Crystal & Case & Theory & Remark & ΔE vs. bulk rutile (P42/mnm) + free HF at 0 K [meV per cation] & E_bulk(parent crystal) − E_bulk(rutile, P42/mnm) [meV per cation] \\
\hline
a free-standing (100) film of 6 cation layers cut from α-PbO2-type (Pbcn) TiO2 & indexed on a 4.5 × 5.5 × 4.9 Å cell, with 1 HF taken up on each face per 27 Å² cell & r2SCAN+rVV10 & not checked against measurements; these methods wrongly put other TiO2 phases below rutile & 105.1 & -26.6 \\